DFT results

compound & symmetry & functional & remark & S-wave velocity of the polycrystalline material [km s⁻¹] & Debye characteristic temperature from elastic data [K] \\
\hline
Ni2AuZn & #123 & HISS & doubtful: the cell isn't fully relaxed & 1.602 & 224.2 \\
MgSc5Cu3Ni3 & #44 & PET-OMat-S (machine-learned potential) & - & 2.730 & 359.3 \\
Ti12Al3CdP2 & #174 & PET-OMat-S (machine-learned potential) & - & 3.351 & 436.8 \\
Sr3Zn3Si2Ge & #155 & r2SCAN & - & 2.980 & 338.8 \\
ordered Sc4Al0.5In0.5BiN2 & #44 & PET-OMAD-S (machine-learned potential) & - & 3.179 & 411.1 \\
Ru5Co2 & R-3m & PBEsol & - & 3.811 & 540.9 \\
La6IrRhO14 & #12 & MACE-MPA-0 (machine-learned potential) & - & 2.703 & 367.3 \\
Ru3CoRh2Al6 & #65 & r2SCAN & - & 3.998 & 563.0 \\
GdNi4As2 & #136 & PBEsol & - & 2.794 & 388.4 \\
Na3LiNpO5 & #8 & MACE-MPA-0 (machine-learned potential) & - & 2.668 & 372.4 \\
CsRbMgMnF6 & Pmmm & SevenNet-0+D3(BJ) (machine-learned potential) & - & 2.667 & 356.3 \\
CaZrAsPO8 & Cm & PBEsol & - & 3.136 & 433.4 \\
MgSiPAs & Cc & PBEsol & - & 3.124 & 371.7 \\
Rh4Co & #87 & PBEsol & - & 3.580 & 504.3 \\
Y3GaSe4S2 & P1 & MACE-MPA-0 (machine-learned potential) & - & 2.245 & 254.2 \\
CoNi3Mn4 & Im-3m & PET-OMat-S (machine-learned potential) & - & 2.920 & 422.8 \\
ordered Mg0.125Zn0.875Se0.125Te0.875 & #25 & PET-OMat-S (machine-learned potential) & - & 1.926 & 207.9 \\
ordered Na0.5Li1.5MnBr2Cl2 & #6 & r2SCAN & - & 2.057 & 239.6 \\
ZrWCoSi2 & I-4m2 & PBEsol & - & 2.471 & 337.1 \\
ordered Hf2.5Zr0.5Fe4In & #12 & PET-OMat-S (machine-learned potential) & - & 2.716 & 363.1 \\
ordered LaAl0.25Ga0.75O3 & #2 & MACE-MPA-0 (machine-learned potential) & - & 3.507 & 509.4 \\
InGa3N3As & Cm & PBEsol & - & 2.874 & 389.1 \\
CoRu2PtNi3 & Imm2 & PET-OMat-S (machine-learned potential) & - & 2.935 & 421.2 \\
Mn2Fe3Ge3 & R-3m & PET-OMat-S (machine-learned potential) & - & 3.261 & 478.4 \\